Simulation summary

In₆Zr₃HfMg₂ in No. 107, pressure: 3 GPa by PET-OMAD-S (machine-learned potential) → lowest optical phonon at the zone centre (negative if imaginary) 53.43 cm⁻¹
Be₂MgP₂ in No. 164 by HSE06 → calculated smallest direct gap 3.528 eV